{"compound": "AuAg₄In", "space_group": "#156", "system": "(112̄0) face, 7.4 Å thick", "method": "r²SCAN", "calculated band gap [eV]": 0.00}
{"compound": "Ti5C4O", "space_group": "Immm", "system": "(001) surface, 15.2 Å film", "method": "HSEsol", "calculated band gap [eV]": 0.00}
{"compound": "Mg₂ZnO₃", "space_group": "#40", "method": "r2SCAN+D3(BJ)-ATM", "calculated band gap [eV]": 2.44}
{"compound": "SrLaAgSTe₂", "space_group": "#63", "system": "(0 1 0) face, 14.4 Å thick", "method": "PBEsol", "calculated band gap [eV]": 1.03}
{"compound": "LaCuRhGe₂", "space_group": "#119", "system": "(1 0 0) face, 6.3 Å thick", "method": "HSE03", "calculated band gap [eV]": 0.00}
{"compound": "Cd5ZnS4Se2", "space_group": "Pmm2", "method": "B1WC", "calculated band gap [eV]": 1.74}
{"compound": "Rh₃Cu₇", "space_group": "#12", "system": "(1 1 0) face, 3.5 Å thick", "method": "HISS", "calculated band gap [eV]": 0.00}
{"compound": "Au2Al", "system": "(110) film, about 10 Å thick", "method": "HSE12s", "calculated band gap [eV]": 0.00}
{"compound": "Ba₅SnS₆", "space_group": "#12", "system": "(0 1 0) face, 13.3 Å thick", "method": "r²SCAN", "calculated band gap [eV]": 2.17}
{"compound": "In₆Te₂SeS₁₂", "space_group": "#87", "method": "PBEsol", "calculated band gap [eV]": 1.36}
{"compound": "Ca3Sn", "space_group": "P63/mmc", "system": "(0001) surface, 5.6 Å film", "method": "r2SCAN+D3(BJ)", "calculated band gap [eV]": 0.00}
{"compound": "Bi₂Te₂Se", "space_group": "#8", "experimental value": "Bi2Te2Se (R-3m): band gap 0.29 eV (maximum of Bi2Te3-Bi2Se3 solid solutions, near this composition)", "method": "optB86b-vdW", "calculated band gap [eV]": 0.30}
{"compound": "Cs2ZrCl4Br2", "space_group": "C2/m", "method": "HSEsol", "calculated band gap [eV]": 4.45}
{"compound": "Ni₂AgIn₂", "space_group": "#156", "system": "(112̄0) face, 6.4 Å thick", "method": "HSE06", "calculated band gap [eV]": 0.00}
{"compound": "Ir₃Rh₅", "space_group": "#123", "system": "(1 1 0) face, 5.7 Å thick", "method": "PBEsol", "calculated band gap [eV]": 0.00}
{"compound": "Ni₈N", "space_group": "#225", "system": "(1 1 1) face, 8.2 Å thick", "method": "HSE06", "calculated band gap [eV]": 0.00}
{"compound": "Cu₈Si", "space_group": "#139", "system": "(1 0 0) face, 15.0 Å thick", "method": "HSE06", "calculated band gap [eV]": 0.00}
{"compound": "Y₂PtTe", "system": "(112̄0) surface slab, thickness ≈ 10 Å, indices referred to the ordered cell, Sn substituted for the outermost Pt", "method": "HSE06", "calculated band gap [eV]": 0.00}
{"compound": "VWCr₂", "space_group": "#225", "system": "(1 1 0) face, 8.3 Å thick", "method": "PBEsol", "calculated band gap [eV]": 0.00}
{"compound": "MgAs₂O₆", "space_group": "#162", "method": "HSE06", "calculated band gap [eV]": 5.36}
{"compound": "CsO₄Br", "space_group": "#141", "method": "r2SCAN+D3(BJ)", "calculated band gap [eV]": 4.23}
{"compound": "MnNiSe₂", "space_group": "#164", "system": "(101̄0) face, 6.3 Å thick", "method": "r²SCAN", "calculated band gap [eV]": 0.00}
{"compound": "Nb₂Ir₂GaBi", "space_group": "#122", "method": "PBE0", "calculated band gap [eV]": 1.77}
{"compound": "InSb₂Se", "space_group": "#160", "system": "nanosheet, 1L", "method": "r²SCAN", "calculated band gap [eV]": 0.00}